LAK on r2SCAN geometries predicts that P63mc 4H-SiC with 2.08% Sn occupancy of the C sublattice (1.0×10²¹ cm⁻³) (periodic array of neutral dopants, site beside 4 Si (hexagonal), at the undoped r2SCAN lattice, site symmetry 3m, no spin-orbit coupling) (remark: not checked against measurements; another form is close in energy, and other methods may prefer it; the valence band edge is ill-defined) has a theoretical average position of the impurity-derived gap band with respect to the valence band top of 0.69 eV, a theoretical onset of the in-gap impurity band (VBM set to zero) of 0.54 eV, a theoretical in-gap impurity band maximum above the valence band edge of 0.84 eV, an occupancy of the in-gap impurity band of 100 %, a Sn character of the in-gap impurity band of 34 % and a contribution of the atoms neighboring Sn to the in-gap impurity band of 20 %. TASK on r2SCAN geometries gives heavily doped Ge (Fd-3m) with N substituting for 1.85% of the host atoms (8.1×10²⁰ cm⁻³) (periodic array of neutral dopants, at the undoped r2SCAN lattice, no spin-orbit coupling, conduction band edge taken at L) (remark: not checked against measurements) a theoretical average position of the impurity-derived gap band with respect to the valence band top of 0.29 eV, a theoretical onset of the in-gap impurity band (VBM set to zero) of -0.23 eV, a theoretical in-gap impurity band maximum above the valence band edge of 0.81 eV, an occupancy of the in-gap impurity band of 50 %, a N character of the in-gap impurity band of 13 % and a contribution of the atoms neighboring N to the in-gap impurity band of 30 %. HSE06 on r2SCAN geometries gives Sb-doped InGaZnO4 (R3m, 25% of In sites substituted, 3.1×10²¹ cm⁻³) (crystal with Ga and Zn in separate layers, periodic array of neutral dopants, at the undoped r2SCAN lattice, no spin-orbit coupling) (remark: not checked against measurements) a theoretical average position of the impurity-derived gap band with respect to the valence band top of 2.07 eV, a theoretical onset of the in-gap impurity band (VBM set to zero) of 1.23 eV, a theoretical in-gap impurity band maximum above the valence band edge of 2.36 eV, an occupancy of the in-gap impurity band of 100 %, a Sb character of the in-gap impurity band of 34 % and a contribution of the atoms neighboring Sb to the in-gap impurity band of 56 %. r2SCAN meta-GGA predicts that P63mc 4H-SiC with 2.78% Sb occupancy of the C sublattice (1.3×10²¹ cm⁻³) (periodic array of neutral dopants, site beside 4 Si (hexagonal), at the undoped r2SCAN lattice, site symmetry 3m, no spin-orbit coupling) (remark: not checked against measurements; another form is close in energy, and other methods may prefer it; the valence band edge is ill-defined) has a theoretical average position of the impurity-derived gap band with respect to the valence band top of 0.36 eV, a theoretical onset of the in-gap impurity band (VBM set to zero) of -0.01 eV, a theoretical in-gap impurity band maximum above the valence band edge of 0.64 eV, an occupancy of the in-gap impurity band of 100 %, a Sb character of the in-gap impurity band of 32 % and a contribution of the atoms neighboring Sb to the in-gap impurity band of 13 %. TASK on r2SCAN geometries predicts that 4H-SiC:Bi (P63mc, 1.56% of Si sites, [Bi] = 7.6×10²⁰ cm⁻³) (periodic array of neutral dopants, site beside 4 C (quasi-cubic), at the undoped r2SCAN lattice, site symmetry 3m, no spin-orbit coupling) (remark: not checked against measurements; another form is close in energy, and other methods may prefer it) has a theoretical average position of the impurity-derived gap band with respect to the valence band top of 2.86 eV, a theoretical onset of the in-gap impurity band (VBM set to zero) of 2.39 eV, a theoretical in-gap impurity band maximum above the valence band edge of 3.09 eV, an occupancy of the in-gap impurity band of 51 %, a Bi character of the in-gap impurity band of 31 % and a contribution of the atoms neighboring Bi to the in-gap impurity band of 38 %. r2SCAN meta-GGA predicts that β-Ga2O3 (C2/m) with Sb on 4.17% of the Ga sites (1.6×10²¹ cm⁻³) (periodic array of neutral dopants, site beside 6 O, at the undoped r2SCAN lattice, site symmetry m, no spin-orbit coupling) (remark: not checked against measurements; another form is close in energy, and other methods may prefer it) has a theoretical average position of the impurity-derived gap band with respect to the valence band top of 2.34 eV, a theoretical onset of the in-gap impurity band (VBM set to zero) of 1.95 eV, a theoretical in-gap impurity band maximum above the valence band edge of 2.43 eV, an occupancy of the in-gap impurity band of 100 %, a Sb character of the in-gap impurity band of 34 % and a contribution of the atoms neighboring Sb to the in-gap impurity band of 52 %. LAK on r2SCAN geometries predicts that 4H-SiC:Ge (P63mc, 1.56% of C sites, [Ge] = 7.6×10²⁰ cm⁻³) (periodic array of neutral dopants, site beside 4 Si (quasi-cubic), at the undoped r2SCAN lattice, site symmetry 3m, no spin-orbit coupling) (remark: not checked against measurements; another form is close in energy, and other methods may prefer it; the valence band edge is ill-defined) has a theoretical average position of the impurity-derived gap band with respect to the valence band top of 0.27 eV, a theoretical onset of the in-gap impurity band (VBM set to zero) of 0.01 eV, a theoretical in-gap impurity band maximum above the valence band edge of 0.45 eV, an occupancy of the in-gap impurity band of 100 %, a Ge character of the in-gap impurity band of 24 % and a contribution of the atoms neighboring Ge to the in-gap impurity band of 17 %. r2SCAN meta-GGA predicts that hexagonal ZnO (P63mc) with Sb substituting for 6.25% of the Zn atoms (2.6×10²¹ cm⁻³) (periodic array of neutral dopants, at the undoped r2SCAN lattice, site symmetry 1, no spin-orbit coupling) (remark: not checked against measurements; another form is close in energy, and other methods may prefer it) has a theoretical average position of the impurity-derived gap band with respect to the valence band top of 0.21 eV, a theoretical onset of the in-gap impurity band (VBM set to zero) of 0.02 eV, a theoretical in-gap impurity band maximum above the valence band edge of 0.40 eV, an occupancy of the in-gap impurity band of 100 %, a Sb character of the in-gap impurity band of 20 % and a contribution of the atoms neighboring Sb to the in-gap impurity band of 54 %. TASK on r2SCAN geometries predicts that crystalline germanium (Fd-3m) doped to 1.4×10²¹ cm⁻³ with substitutional nitrogen (3.12 atomic percent) (periodic array of neutral dopants, at the undoped r2SCAN lattice, no spin-orbit coupling, conduction band edge taken at L) (remark: not checked against measurements) has a theoretical average position of the impurity-derived gap band with respect to the valence band top of 0.55 eV, a theoretical onset of the in-gap impurity band (VBM set to zero) of -0.13 eV, a theoretical in-gap impurity band maximum above the valence band edge of 0.84 eV, an occupancy of the in-gap impurity band of 50 %, a N character of the in-gap impurity band of 11 % and a contribution of the atoms neighboring N to the in-gap impurity band of 31 %. TASK on r2SCAN geometries predicts that SiGe (space group F-43m) doped with N to 1.5×10²¹ cm⁻³ (6.25% substitution of Si) (ordered alloy, periodic array of neutral dopants, at the undoped r2SCAN lattice, no spin-orbit coupling) (remark: not checked against measurements) has a theoretical average position of the impurity-derived gap band with respect to the valence band top of 0.72 eV, a theoretical onset of the in-gap impurity band (VBM set to zero) of 0.18 eV, a theoretical in-gap impurity band maximum above the valence band edge of 0.91 eV, an occupancy of the in-gap impurity band of 50 %, a N character of the in-gap impurity band of 14 % and a contribution of the atoms neighboring N to the in-gap impurity band of 39 %. HSE06 on r2SCAN geometries predicts that 4H-SiC:Sb (P63mc, 1.56% of C sites, [Sb] = 7.6×10²⁰ cm⁻³) (periodic array of neutral dopants, site beside 4 Si (hexagonal), at the undoped r2SCAN lattice, site symmetry 3m, no spin-orbit coupling) (remark: not checked against measurements; another form is close in energy, and other methods may prefer it; the valence band edge is ill-defined) has a theoretical average position of the impurity-derived gap band with respect to the valence band top of 0.23 eV, a theoretical onset of the in-gap impurity band (VBM set to zero) of 0.21 eV, a theoretical in-gap impurity band maximum above the valence band edge of 0.34 eV, an occupancy of the in-gap impurity band of 100 %, a Sb character of the in-gap impurity band of 27 % and a contribution of the atoms neighboring Sb to the in-gap impurity band of 10 %. TASK on r2SCAN geometries predicts that ZnO (space group P6_3mc) doped with 8.8×10²⁰ cm⁻³ of Ta replacing 2.08% of the Zn atoms (periodic array of neutral dopants, at the undoped r2SCAN lattice, site symmetry 3m, no spin-orbit coupling) (remark: not checked against measurements) has a theoretical average position of the impurity-derived gap band with respect to the valence band top of 1.43 eV, a theoretical onset of the in-gap impurity band (VBM set to zero) of 1.17 eV, a theoretical in-gap impurity band maximum above the valence band edge of 1.49 eV, an occupancy of the in-gap impurity band of 100 %, a Ta character of the in-gap impurity band of 3 % and a contribution of the atoms neighboring Ta to the in-gap impurity band of 2 %. HSE06 on r2SCAN geometries predicts that H-doped InGaZnO4 (R3m, 6.25% of O sites substituted, 3.1×10²¹ cm⁻³) (crystal with Ga and Zn in separate layers, periodic array of neutral dopants, site beside 1 Ga and 3 Zn, at the undoped r2SCAN lattice, no spin-orbit coupling) (remark: not checked against measurements) has a theoretical average position of the impurity-derived gap band with respect to the valence band top of 0.15 eV, a theoretical onset of the in-gap impurity band (VBM set to zero) of 0.00 eV, a theoretical in-gap impurity band maximum above the valence band edge of 0.20 eV, an occupancy of the in-gap impurity band of 100 %, a H character of the in-gap impurity band of 9 % and a contribution of the atoms neighboring H to the in-gap impurity band of 18 %. TASK on r2SCAN geometries gives the F-43m SiGe host with nitrogen incorporated at 3.7% of the silicon lattice positions (8.7×10²⁰ cm⁻³) (ordered alloy, periodic array of neutral dopants, at the undoped r2SCAN lattice, no spin-orbit coupling) (remark: not checked against measurements) a theoretical average position of the impurity-derived gap band with respect to the valence band top of 0.49 eV, a theoretical onset of the in-gap impurity band (VBM set to zero) of -0.08 eV, a theoretical in-gap impurity band maximum above the valence band edge of 0.94 eV, an occupancy of the in-gap impurity band of 50 %, a N character of the in-gap impurity band of 16 % and a contribution of the atoms neighboring N to the in-gap impurity band of 39 %. r2SCAN meta-GGA predicts that heavily doped Ge (Fd-3m) with N substituting for 1.56% of the host atoms (6.8×10²⁰ cm⁻³) (periodic array of neutral dopants, at the undoped r2SCAN lattice, no spin-orbit coupling, conduction band edge taken at L) (remark: not checked against measurements) has a theoretical average position of the impurity-derived gap band with respect to the valence band top of 0.24 eV, a theoretical onset of the in-gap impurity band (VBM set to zero) of -0.21 eV, a theoretical in-gap impurity band maximum above the valence band edge of 0.41 eV, an occupancy of the in-gap impurity band of 50 %, a N character of the in-gap impurity band of 10 % and a contribution of the atoms neighboring N to the in-gap impurity band of 27 %. TASK on r2SCAN geometries gives the F-43m SiGe host with nitrogen incorporated at 3.12% of the silicon lattice positions (7.3×10²⁰ cm⁻³) (ordered alloy, periodic array of neutral dopants, at the undoped r2SCAN lattice, no spin-orbit coupling) (remark: not checked against measurements) a theoretical average position of the impurity-derived gap band with respect to the valence band top of 0.62 eV, a theoretical onset of the in-gap impurity band (VBM set to zero) of 0.10 eV, a theoretical in-gap impurity band maximum above the valence band edge of 0.78 eV, an occupancy of the in-gap impurity band of 50 %, a N character of the in-gap impurity band of 14 % and a contribution of the atoms neighboring N to the in-gap impurity band of 37 %. TASK on r2SCAN geometries gives InGaZnO4 (R3m) with Se on 2.78% of the O sites (1.4×10²¹ cm⁻³) (crystal with Ga and Zn in separate layers, periodic array of neutral dopants, site beside 1 Ga and 3 Zn, at the undoped r2SCAN lattice, site symmetry m, no spin-orbit coupling) (remark: not checked against measurements; another form is close in energy, and other methods may prefer it; the valence band edge is ill-defined) a theoretical average position of the impurity-derived gap band with respect to the valence band top of 0.27 eV, a theoretical onset of the in-gap impurity band (VBM set to zero) of 0.03 eV, a theoretical in-gap impurity band maximum above the valence band edge of 0.49 eV, an occupancy of the in-gap impurity band of 100 %, a Se character of the in-gap impurity band of 32 % and a contribution of the atoms neighboring Se to the in-gap impurity band of 19 %. LAK on r2SCAN geometries gives ZnO (P63mc) with Sn on 2.08% of the Zn sites (8.8×10²⁰ cm⁻³) (periodic array of neutral dopants, at the undoped r2SCAN lattice, no spin-orbit coupling) (remark: not checked against measurements) a theoretical average position of the impurity-derived gap band with respect to the valence band top of 1.71 eV, a theoretical onset of the in-gap impurity band (VBM set to zero) of 1.12 eV, a theoretical in-gap impurity band maximum above the valence band edge of 1.86 eV, an occupancy of the in-gap impurity band of 100 %, a Sn character of the in-gap impurity band of 22 % and a contribution of the atoms neighboring Sn to the in-gap impurity band of 37 %. HSE06 on r2SCAN geometries gives SiC (polytype 3C, space group F-43m, dopant Bi, C-site dopant occupancy 3.12%, concentration 1.5×10²¹ cm⁻³) (periodic array of neutral dopants, at the undoped r2SCAN lattice, no spin-orbit coupling) (remark: not checked against measurements; the valence band edge is ill-defined) a theoretical average position of the impurity-derived gap band with respect to the valence band top of 0.52 eV, a theoretical onset of the in-gap impurity band (VBM set to zero) of 0.28 eV, a theoretical in-gap impurity band maximum above the valence band edge of 0.66 eV, an occupancy of the in-gap impurity band of 100 %, a Bi character of the in-gap impurity band of 28 % and a contribution of the atoms neighboring Bi to the in-gap impurity band of 14 %. TASK on r2SCAN geometries gives cerium-doped SnO2 (P42/mnm) with [Ce_Sn] = 5.7×10²⁰ cm⁻³ (2.08% of that sublattice) (periodic array of neutral dopants, at the undoped r2SCAN lattice, no spin-orbit coupling) (remark: not checked against measurements) a theoretical average position of the impurity-derived gap band with respect to the valence band top of 2.66 eV, a theoretical onset of the in-gap impurity band (VBM set to zero) of 2.66 eV, a theoretical in-gap impurity band maximum above the valence band edge of 2.66 eV, an occupancy of the in-gap impurity band of 0.0 %, a Ce character of the in-gap impurity band of 100 % and a contribution of the atoms neighboring Ce to the in-gap impurity band of 0.0 %. r2SCAN meta-GGA gives hexagonal ZnO (P63mc) with Sn substituting for 2.78% of the Zn atoms (1.2×10²¹ cm⁻³) (periodic array of neutral dopants, at the undoped r2SCAN lattice, no spin-orbit coupling) (remark: not checked against measurements) a theoretical average position of the impurity-derived gap band with respect to the valence band top of 1.52 eV, a theoretical onset of the in-gap impurity band (VBM set to zero) of 0.81 eV, a theoretical in-gap impurity band maximum above the valence band edge of 1.67 eV, an occupancy of the in-gap impurity band of 100 %, a Sn character of the in-gap impurity band of 21 % and a contribution of the atoms neighboring Sn to the in-gap impurity band of 41 %. r2SCAN meta-GGA gives SiC (polytype 3C, space group F-43m, dopant Bi, C-site dopant occupancy 6.25%, concentration 3.0×10²¹ cm⁻³) (periodic array of neutral dopants, at the undoped r2SCAN lattice, no spin-orbit coupling) (remark: not checked against measurements; the valence band edge is ill-defined) a theoretical average position of the impurity-derived gap band with respect to the valence band top of 0.42 eV, a theoretical onset of the in-gap impurity band (VBM set to zero) of 0.03 eV, a theoretical in-gap impurity band maximum above the valence band edge of 0.85 eV, an occupancy of the in-gap impurity band of 100 %, a Bi character of the in-gap impurity band of 30 % and a contribution of the atoms neighboring Bi to the in-gap impurity band of 15 %. TASK on r2SCAN geometries predicts that 4H-SiC:Te (P63mc, 1.56% of Si sites, [Te] = 7.6×10²⁰ cm⁻³) (periodic array of neutral dopants, site beside 4 C (hexagonal), at the undoped r2SCAN lattice, site symmetry 3m, no spin-orbit coupling) (remark: not checked against measurements; another form is close in energy, and other methods may prefer it) has a theoretical average position of the impurity-derived gap band with respect to the valence band top of 2.00 eV, a theoretical onset of the in-gap impurity band (VBM set to zero) of 1.72 eV, a theoretical in-gap impurity band maximum above the valence band edge of 2.09 eV, an occupancy of the in-gap impurity band of 100 %, a Te character of the in-gap impurity band of 33 % and a contribution of the atoms neighboring Te to the in-gap impurity band of 33 %. r2SCAN meta-GGA gives SiC (polytype 3C, space group F-43m, dopant Ge, C-site dopant occupancy 3.12%, concentration 1.5×10²¹ cm⁻³) (periodic array of neutral dopants, at the undoped r2SCAN lattice, no spin-orbit coupling) (remark: not checked against measurements; the valence band edge is ill-defined) a theoretical average position of the impurity-derived gap band with respect to the valence band top of 0.31 eV, a theoretical onset of the in-gap impurity band (VBM set to zero) of 0.14 eV, a theoretical in-gap impurity band maximum above the valence band edge of 0.50 eV, an occupancy of the in-gap impurity band of 100 %, a Ge character of the in-gap impurity band of 24 % and a contribution of the atoms neighboring Ge to the in-gap impurity band of 17 %.